Task: estimate the r2SCAN result for Sr3RhSn3 (C2/m).
Answer: ratio of the DOS at E_F to the average DOS on the fuller side 0.754 and average density of states on the fuller side 0.69 per eV per atom

Task: estimate the r2SCAN result for Zr2PbC (P6_3/mmc, No. 194).
Answer: ratio of the DOS at E_F to the average DOS on the fuller side 0.804 and average density of states on the fuller side 0.51 per eV per atom

Task: estimate the r2SCAN result for Zr3NbC4 (Pm-3m).
Answer: ratio of the DOS at E_F to the average DOS on the fuller side 0.677 and average density of states on the fuller side 0.32 per eV per atom

Q: What does r2SCAN give for Nb5CuSn3 (P6_3/mcm, No. 193)?
A: The ratio of the DOS at E_F to the average DOS on the fuller side is 0.596 and the average density of states on the fuller side is 0.84 per eV per atom.